Calculations on a Zn atom (bonded to 4 O at 1.87 to 2.09 Å) in amorphous Ga-Zn mixed oxide with a molar Ga-to-Zn ratio of 1:5 (no defects, quench #7) with LAK on r2SCAN geometries (remark: such values missed their lab check; a learned potential made the glass) yield a ⁶⁷Zn quadrupole coupling C_Q (eQV_zz/h) of -26.2 MHz.
Calculations on a Zn atom (bonded to 4 O; 2.43 Å from the defect) at interstitial H (charge +1; as a hydroxyl; nearest metals Zn at 2.3 Å, Zn at 2.4 Å, In at 2.5 Å, In at 2.7 Å and Zn at 2.9 Å) in amorphous In-Zn mixed oxide with a molar In-to-Zn ratio of 1:5 with HSE06 on r2SCAN geometries (remark: such values missed their lab check; a learned potential made the glass) yield a ⁶⁷Zn quadrupole coupling C_Q (eQV_zz/h) of -18.0 MHz.
Calculations on a Zn atom (bonded to 4 O; 2.80 Å from the defect) at interstitial H (charge +1; as a hydroxyl; nearest metals Zn at 2.5 Å, Ga at 2.5 Å, Ga at 2.5 Å, Ga at 2.6 Å and Zn at 2.8 Å) in amorphous Ga-Zn oxide (Ga:Zn = 1:1) with LAK on r2SCAN geometries (remark: such values missed their lab check; a learned potential made the glass; includes a lasting rearrangement of the glass) yield a ⁶⁷Zn quadrupole coupling C_Q (eQV_zz/h) of -12.2 MHz.
Calculations on a Zn atom (bonded to 4 O at 1.95 to 1.99 Å) (the higher in coupling of 2 such) in amorphous In-Zn oxide (In:Zn = 1:2) (defect-free, quenched sample 7) with r2SCAN with semicore states (remark: such values missed their lab check; a learned potential made the glass) yield a ⁶⁷Zn quadrupole coupling C_Q (eQV_zz/h) of 22.1 MHz.